Computed values

When an O atom (bonded to 2 Ga and 1 Zn at 1.85 to 2.03 Å) in amorphous oxide of Ga and Zn in the atomic ratio 2:1 (defect-free, quenched sample 5) is calculated with DFT-r2SCAN (remark: such values missed their lab check; a learned potential made the glass), the nuclear quadrupole coupling constant C_Q of ¹⁷O is 5.10 MHz and the asymmetry parameter of the nuclear quadrupole interaction is 0.64.
When an O atom (bonded to 4 Zn at 1.94 to 2.02 Å) in amorphous oxide of Ga and Zn in the atomic ratio 1:2 (defect-free, quenched sample 4) is calculated with DFT-r2SCAN (remark: such values missed their lab check; a learned potential made the glass), the nuclear quadrupole coupling constant C_Q of ¹⁷O is -2.50 MHz and the asymmetry parameter of the nuclear quadrupole interaction is 0.63.
We ran DFT-r2SCAN on an O atom (bonded to 3 Ga; 2.34 Å from the defect) at interstitial H (charge -1; as a hydroxyl; nearest metals Ga at 2.3 Å, Ga at 2.7 Å, Ga at 2.7 Å, Ga at 2.7 Å and In at 2.8 Å) in amorphous In-Ga oxide (In:Ga = 1:5) (remark: such values missed their lab check; a learned potential made the glass; metals trap two of the electrons, and in HSE06 such forms are almost never as stable as charge +1; includes a lasting rearrangement of the glass) and found that its nuclear quadrupole coupling constant C_Q of ¹⁷O is 5.63 MHz and its asymmetry parameter of the nuclear quadrupole interaction is 0.48.
When an O atom (bonded to 3 In and 1 Zn at 1.94 to 2.20 Å) in amorphous oxide of In and Zn in the atomic ratio 2:1 (defect-free, quenched sample 6) is calculated with HSE06 on r2SCAN geometries (remark: such values missed their lab check; a learned potential made the glass), the nuclear quadrupole coupling constant C_Q of ¹⁷O is 2.41 MHz.
When an O atom (bonded to 2 In and 1 Ga; 2.96 Å from the defect) at interstitial H (charge +1; as a hydroxyl; nearest metals Zn at 2.4 Å, Ga at 2.5 Å, In at 2.6 Å, In at 2.8 Å and In at 2.9 Å) in amorphous In-Ga-Zn oxide (In:Ga:Zn = 4:1:1) is calculated with LAK on r2SCAN geometries (remark: such values missed their lab check; a learned potential made the glass), the nuclear quadrupole coupling constant C_Q of ¹⁷O is 5.45 MHz.
When an O atom (bonded to 1 In and 3 Ga; 3.41 Å from the defect) at interstitial H (charge +1; as a hydroxyl; nearest metals Ga at 2.4 Å, Ga at 2.4 Å, Ga at 3.0 Å, Ga at 3.1 Å and In at 3.4 Å) in amorphous oxide of In and Ga in the atomic ratio 1:2 is calculated with LAK on r2SCAN geometries (remark: such values missed their lab check; a learned potential made the glass), the nuclear quadrupole coupling constant C_Q of ¹⁷O is 3.68 MHz.
When an O atom (neighbours Ga at 1.80 Å (which has 5 O), In at 2.03 Å (6 O), In at 2.11 Å (6 O); 3.92 Å from the defect) at an O vacancy (charge 0; the missing O was bonded to 1 In, 1 Ga and 2 Zn; nearest metals Ga at 1.3 Å, Zn at 1.8 Å, Zn at 1.9 Å, In at 2.4 Å and In at 3.3 Å) in non-crystalline In–Ga–Zn oxide with [In]:[Ga]:[Zn] = 2:3:1 is calculated with LAK on r2SCAN geometries (remark: such values missed their lab check; a learned potential made the glass; the sign means little, as η is near 1), the nuclear quadrupole coupling constant C_Q of ¹⁷O is 3.35 MHz and the asymmetry parameter of the nuclear quadrupole interaction is 0.90.
We ran LAK on r2SCAN geometries on an O atom (bonded to 3 In and 1 Ga; 3.79 Å from the defect) at two interstitial H from a split H2 (charge 0; as one H on metal and a hydroxyl; the metals nearest to either H are In at 1.9 Å, In at 2.0 Å, In at 2.5 Å, In at 2.6 Å and In at 2.7 Å) in non-crystalline In–Ga–Zn oxide with [In]:[Ga]:[Zn] = 10:1:1 (remark: such values missed their lab check; a learned potential made the glass) and found that its nuclear quadrupole coupling constant C_Q of ¹⁷O is 2.72 MHz.
We ran HSE06 on r2SCAN geometries on an O atom (bonded to 1 In, 1 Ga and 2 Zn at 1.86 to 2.24 Å) in amorphous In-Ga-Zn oxide (In:Ga:Zn = 1:3:2) (defect-free, quenched sample 6) (remark: such values missed their lab check; a learned potential made the glass) and found that its nuclear quadrupole coupling constant C_Q of ¹⁷O is 2.36 MHz.
When an O atom (bonded to 1 In, 1 Ga and 2 Zn; 2.85 Å from the defect) at interstitial H (charge +1; as a hydroxyl; nearest metals Ga at 2.4 Å, Zn at 2.6 Å, Ga at 2.7 Å, Ga at 3.3 Å and In at 3.4 Å) in amorphous In-Ga-Zn oxide (In:Ga:Zn = 1:2:1) is calculated with LAK on r2SCAN geometries (remark: such values missed their lab check; a learned potential made the glass), the nuclear quadrupole coupling constant C_Q of ¹⁷O is 2.78 MHz.
We ran DFT-r2SCAN on an O atom (bonded to 2 Ga and 2 Zn; to 2 Ga and 1 Zn without the defect; 2.99 Å from the defect) at an O vacancy holding one H (charge +1; as H on metal; the missing O was bonded to 2 Ga and 1 Zn; nearest metals Ga at 1.8 Å, Ga at 2.7 Å, Zn at 3.0 Å, Zn at 3.5 Å and Ga at 3.6 Å) in amorphous oxide of Ga and Zn in the atomic ratio 1:1 (remark: such values missed their lab check; a learned potential made the glass) and found that its nuclear quadrupole coupling constant C_Q of ¹⁷O is 2.50 MHz and its asymmetry parameter of the nuclear quadrupole interaction is 0.54.
We ran DFT-r2SCAN on an O atom (of a hydroxyl; neighbours Ga at 1.98 Å (which has 5 O), In at 2.29 Å (6 O); H at 0.966 Å; 0.97 Å from the defect) at interstitial H (charge -1; as a hydroxyl; nearest metals Ga at 2.4 Å, Ga at 2.4 Å, Ga at 2.5 Å, In at 2.6 Å and Ga at 2.8 Å) in non-crystalline In–Ga–Zn oxide with [In]:[Ga]:[Zn] = 1:4:1 (remark: such values missed their lab check; a learned potential made the glass; metals trap two of the electrons, and in HSE06 such forms are almost never as stable as charge +1; includes a lasting rearrangement of the glass) and found that its nuclear quadrupole coupling constant C_Q of ¹⁷O is -6.79 MHz and its asymmetry parameter of the nuclear quadrupole interaction is 0.55.